Cd2ZnTe3 (#36) ((010) plane strained biaxially by -1%) was studied in bond-order (force field), where its strain-induced change in total energy equals 1.533 meV atom⁻¹ and its average in-plane stress (tensile positive) equals -0.775 GPa.